DFT results

When interstitial O in amorphous In-Zn oxide (In:Zn = 2:1) (at a site where it rests at charge 0 as a peroxide ion, with O bonded to In at 2.16 Å, In at 2.36 Å, In at 2.43 Å, In at 2.57 Å, and O bonded to In at 2.20 Å, In at 2.31 Å) is calculated with HSE06 (remark: a learned potential made the glass; not checked against measurements, and a related check on crystals missed; a single hole may be bound too weakly; one site in one model; a lower form of another sort isn't counted), the transition level below conduction band (-1/-2) is 1.06 eV and the transition level above valence band (-1/-2) is 0.83 eV. We ran DD-PBE0 on interstitial H in amorphous In-Ga-Mg oxide (In:Ga:Mg = 1:1:1) (154-atom sample no. 4) (remark: a learned potential made the glass; not checked against measurements) and found that its transition level below conduction band (+1/-1, between each charge's most stable site, counting only the hydride at -1) is -0.10 eV and its transition level below conduction band (+1/-1, between each charge's most stable site) is 0.21 eV. We ran DD-PBE0 on interstitial hydrogen in amorphous SnO₂ (156-atom sample no. 3) (remark: a learned potential made the glass; not checked against measurements) and found that its transition level below conduction band (+1/-1, between each charge's most stable site, counting only the hydride at -1) is -1.04 eV and its transition level below conduction band (+1/-1, between each charge's most stable site) is -0.59 eV. We ran HSE06 (relaxed in HSE06) on O at an interstitial site in amorphous In-Ga-Zn oxide (In:Ga:Zn = 10:1:1 at. ratio) (mean over sites) (remark: a learned potential made the glass; not checked against measurements, and a related check on crystals missed) and found that its transition level below conduction band (0/-1) is 0.25 eV. When interstitial H in amorphous In-Sn-Zn oxide (In:Sn:Zn = 3:1:2) (145-atom sample no. 2) is calculated with DD-PBE0 (remark: a learned potential made the glass; not checked against measurements), the transition level below conduction band (+1/-1, between each charge's most stable site, counting only the hydride at -1) is -0.85 eV and the transition level below conduction band (+1/-1, between each charge's most stable site) is -0.44 eV. We ran HSE06 (relaxed in HSE06) on oxygen interstitial defect in a-Ga-Zn-O, Ga/Zn = 1/2 (at a site where it rests at charge 0 as a peroxide ion, with O bonded to Ga at 1.94 Å, Ga at 1.94 Å, and O bonded to Zn at 2.05 Å, Zn at 2.06 Å) (remark: a learned potential made the glass; not checked against measurements, and a related check on crystals missed; one site in one model) and found that its transition level below conduction band (0/-1) is 1.49 eV and its transition level above valence band (0/-1) is 1.32 eV. When hydrogen interstitial defect in a-In-Sn-O, In/Sn = 5/1 (155-atom sample no. 3) is calculated with DD-PBE0 (remark: a learned potential made the glass; not checked against measurements), the transition level below conduction band (+1/-1, between each charge's most stable site, counting only the hydride at -1) is -1.11 eV and the transition level below conduction band (+1/-1, between each charge's most stable site) is -0.58 eV. When F on O's site in amorphous In-Ga oxide (In:Ga = 2:1) (at an O site originally bonded to In at 2.12 Å, In at 2.15 Å, In at 2.24 Å, In at 2.26 Å) is calculated with r²SCAN (remark: a learned potential made the glass; not checked against measurements; one site in one model; one of its charges may have a lower form; in a larger cell the conduction band may take its electrons; it settled at another place or with other bonds; includes a lasting rearrangement of the glass), the transition level below conduction band (+1/-1) is -1.54 eV. We ran DD-PBE0 on hydrogen interstitial defect in a-In-Sc-O, In/Sc = 5/1 (mean over sites) (remark: a learned potential made the glass; not checked against measurements; some of its traps are shallow in r2SCAN, and may ionise in a larger cell) and found that its transition level below conduction band (+1/-1) is -0.49 eV and its transition level below conduction band (+1/-1, after any downhill hop at each charge) is -0.50 eV. When oxygen interstitial defect in a-In-Ga-O, In/Ga = 3/1 (at a site where it rests at charge 0 as a peroxide ion, with O bonded to Ga at 2.04 Å, In at 2.14 Å, and O bonded to In at 2.16 Å, In at 2.32 Å, In at 2.40 Å) is calculated with HSE06 (remark: a learned potential made the glass; not checked against measurements, and a related check on crystals missed; a single hole may be bound too weakly; one site in one model; includes a lasting rearrangement of the glass), the transition level below conduction band (0/-1) is -0.05 eV. We ran HSE06 (relaxed in HSE06) on interstitial oxygen in amorphous InGaZnO₄ (at a site where it rests at charge 0 as a peroxide ion, with O bonded to Ga at 2.00 Å, Zn at 2.28 Å, and O bonded to Ga at 1.93 Å, Zn at 2.14 Å, In at 2.43 Å) (remark: a learned potential made the glass; not checked against measurements, and a related check on crystals missed; one site in one model) and found that its transition level below conduction band (0/-1) is 0.85 eV and its transition level above valence band (0/-1) is 1.57 eV. When Mo on N's site in free-standing monolayer h-BN is calculated with HSE06 (remark: the conduction band edge is a weakly bound state; such values missed their lab check), the transition level below conduction band (+1/0) is 4.72 eV and the transition level below conduction band (0/-1) is 1.24 eV. We ran DD-PBE0 on an O vacancy in amorphous In-Ga-Zn oxide (In:Ga:Zn = 2:1:3) (mean over sites) (remark: a learned potential made the glass; not checked against measurements; leaves out sites that trap nothing, so probably too deep for the whole film; some of its traps are shallow in r2SCAN, and may ionise in a larger cell) and found that its transition level below conduction band (+2/0) is 0.02 eV. When Cl on O's site in amorphous Ga-Zn oxide (Ga:Zn = 2:1) (mean over sites) is calculated with DD-PBE0 (remark: a learned potential made the glass; not checked against measurements; some of its traps are shallow in r2SCAN, and may ionise in a larger cell), the transition level below conduction band (+1/-1) is 0.38 eV. We ran HISS on oxygen interstitial defect in a-Ga-Zn-O, Ga/Zn = 1/1 (at a site where it rests at charge 0 as a peroxide ion, with O bonded to Ga at 1.93 Å, Zn at 2.02 Å, and O bonded to Zn at 1.96 Å, Zn at 1.96 Å) (remark: a learned potential made the glass; not checked against measurements, and a related check on crystals missed; one site in one model; may include the glass's own relaxation) and found that its transition level below conduction band (0/-2) is 1.80 eV and its transition level above valence band (0/-2) is 2.27 eV. When a Ti dopant on a Li site (Ti_Li) in ferroelectric LiNbO₃ is calculated with HSE06 (remark: a less sure level; less sure for a partly filled d or f shell; a charge may not be stable; the host's gap is unsure; this method missed its lab check), the transition level below conduction band (+2/+1) is 0.56 eV. We ran HSE06 on oxygen vacancy in amorphous mixed In–Sn oxide, metal ratio In:Sn = 9:1 (mean over sites) (remark: a learned potential made the glass; not checked against measurements; the RPA puts such levels lower in energy; some of its traps are shallow in r2SCAN, and may ionise in a larger cell; leaves out sites that trap nothing; at some sites another trap is over 1 eV lower) and found that its transition level below conduction band (+2/0) is -0.98 eV, its transition level below conduction band (+2/0, after any downhill hop at each charge) is -1.12 eV and its transition level below conduction band (+2/0, with both charges kept at one site) is -0.60 eV. When interstitial H in amorphous In-Al-Zn oxide (In:Al:Zn = 3:1:2) (mean over samples) is calculated with r²SCAN (remark: a learned potential made the glass; not checked against measurements; the RPA puts such levels lower in energy; some of its traps are shallow in r2SCAN, and may ionise in a larger cell), the transition level below conduction band (+1/-1, between each charge's most stable site) is -0.77 eV. We ran r2SCAN with HSE06 band edges on interstitial B in Si2CN4 [Aea2] (remark: a lower state may be missing; the host's gap may be too narrow) and found that its transition level below conduction band (-1/-2) is 1.53 eV. When oxygen vacancy in amorphous mixed In–Y oxide, metal ratio In:Y = 5:1 (mean over sites) is calculated with HISS (remark: a learned potential made the glass; not checked against measurements; some of its traps are shallow in r2SCAN, and may ionise in a larger cell; leaves out sites that trap nothing; at some sites another trap is over 1 eV lower), the transition level below conduction band (+2/0) is -0.14 eV, the transition level below conduction band (+2/0, after any downhill hop at each charge) is -0.24 eV and the transition level below conduction band (+2/0, with both charges kept at one site) is 0.22 eV. We ran DD-PBE0 on molecular O₂ trapped interstitially in an amorphous In/Ga/Zn oxide, In:Ga:Zn = 2:1:2 (at a site beside a void where it rests at charge 0 as a triplet O2 molecule, with O bonded to no metal, and O bonded to no metal) (remark: a learned potential made the glass; not checked against measurements, and a related check on crystals missed; one site in one model; includes a lasting rearrangement of the glass) and found that its transition level below conduction band (0/-2) is 1.08 eV and its transition level below conduction band (0/-1) is 0.75 eV. We ran HSE06 (relaxed in HSE06) on an O vacancy in amorphous In2O3 (180-atom sample no. 2) (remark: a learned potential made the glass; not checked against measurements; the RPA puts such levels lower in energy) and found that its transition level below conduction band (+2/0, between each charge's most stable site) is -0.74 eV. When interstitial O in amorphous In-Ga oxide (In:Ga = 1:1) (at a site where it rests at charge 0 as a peroxide ion, with O bonded to Ga at 2.00 Å, In at 2.16 Å, and O bonded to In at 2.22 Å, In at 2.34 Å, In at 2.53 Å) is calculated with HISS (remark: a learned potential made the glass; not checked against measurements, and a related check on crystals missed; a single hole may be bound too weakly; one site in one model; includes a lasting rearrangement of the glass), the transition level below conduction band (-1/-2) is 2.43 eV and the transition level above valence band (-1/-2) is 1.29 eV. We ran HSE06 on V_O in amorphous In-Ga-Sn-O (In:Ga:Sn = 4:1:1 at. ratio) (mean over 3 sites with 3 In + 1 Sn around the O site) (remark: a learned potential made the glass; not checked against measurements; the RPA puts such levels lower in energy; leaves out sites that trap nothing; some of its traps are shallow in r2SCAN, and may ionise in a larger cell) and found that its transition level below conduction band (+2/0) is -0.48 eV, its transition level below conduction band (+2/0, after any downhill hop at each charge) is -0.88 eV and its transition level below conduction band (+2/0, with both charges kept at one site) is -0.12 eV. When hydrogen interstitial defect in a-In-Si-O, In/Si = 14/1 (mean over samples) is calculated with HSE06 (remark: a learned potential made the glass; not checked against measurements; the RPA puts such levels lower in energy; some of its traps are shallow in r2SCAN, and may ionise in a larger cell), the transition level below conduction band (+1/-1, between each charge's most stable site) is -1.00 eV. We ran DD-PBE0 on interstitial O in amorphous In-Ga-Zn oxide (In:Ga:Zn = 3:1:2) (at a site where it rests at charge 0 as a peroxide ion, with O bonded to Zn at 1.93 Å, In at 2.44 Å, and O bonded to In at 2.27 Å, In at 2.31 Å, In at 2.32 Å) (remark: a learned potential made the glass; not checked against measurements, and a related check on crystals missed; one site in one model; includes a lasting rearrangement of the glass) and found that its transition level below conduction band (0/-2) is 1.42 eV and its transition level above valence band (0/-2) is 1.67 eV. We ran DD-RSH-CAM on C in an interstitial position (Cᵢ) in tetragonal BaTiO₃ (remark: the perfect host is probably unstable at 0 K; a lower state may be missing; a charge may not be stable; this method missed its lab check) and found that its transition level below conduction band (-1/-2) is 0.23 eV. When Ru in an interstitial position (Ruᵢ) in rutile GeO₂ is calculated with DD-RSH-CAM (remark: a lower state may be missing; less sure for a partly filled d or f shell; the host's gap may be too wide; this method missed its lab check), the transition level below conduction band (+2/+1) is 0.21 eV. When F on O's site in amorphous In-Zn oxide (In:Zn = 1:5) (at an O site originally bonded to Zn at 1.93 Å, Zn at 1.99 Å, Zn at 2.04 Å, Zn at 2.07 Å) is calculated with HSE06 (relaxed in HSE06) (remark: a learned potential made the glass; not checked against measurements; one site in one model; one of its charges may have a lower form; in a larger cell the conduction band may take its electrons), the transition level below conduction band (+1/-1) is -1.43 eV. We ran HSE06 on interstitial O in amorphous In-Ga-Zn oxide (In:Ga:Zn = 2:1:1) (at a site where it rests at charge 0 as a peroxide ion, with O bonded to Ga at 2.05 Å, In at 2.49 Å, In at 2.60 Å, and O bonded to In at 2.15 Å, In at 2.21 Å) (remark: a learned potential made the glass; not checked against measurements, and a related check on crystals missed; a single hole may be bound too weakly; one site in one model; a lower form of another sort isn't counted) and found that its transition level below conduction band (-1/-2) is 1.48 eV and its transition level above valence band (-1/-2) is 0.82 eV. When a Re dopant on a Si site (Re_Si) in α-Si₃N₄ (on the 6c site with 4 N neighbours at a mean 1.74 Å) is calculated with DD-RSH-CAM (remark: spin-orbit coupling matters here, and is left out; less sure for a partly filled d or f shell; an unsure finite-size correction; the carriers may be the host's own; a charge may not be stable), the transition level below conduction band (-4/-5) is 0.56 eV. We ran HISS on the V_O+H complex in a-InLaO with In:La = 5:1 (mean over sites) (remark: a learned potential made the glass; not checked against measurements; some of its traps are shallow in r2SCAN, and may ionise in a larger cell) and found that its transition level below conduction band (+1/-1) is -0.57 eV and its transition level below conduction band (+1/-1, after any downhill hop at each charge) is -0.68 eV.